First-principles data

Compound & Case & Functional & Remark & Lost infrared intensity, normalised to one cell and quoted for a single line of matching height [km/mol] \\
\hline
Q³ α-cristobalite SiO$_2$(101) surface (4.9 SiOH nm⁻²) & loss peak (mostly the O-H stretch of hydrogen-bonded OH bonded to Si; the higher in wavenumber of 2 such) in the infrared difference spectrum (after less before, reacting groups only, field normal to the surface, 20 cm-1 line width) of the step Ta-O-H* + HfCl4 → Ta-O-HfCl3* + HCl (earlier: TaCl5 binds at O-H and loses Cl as HCl, then H2O replaces the grafted group's Cl with OH, releasing HCl (four times)), computational cell 1.6 nm² in area & r²SCAN+rVV10 & not checked against measurements; the product may have lower forms & 14 \\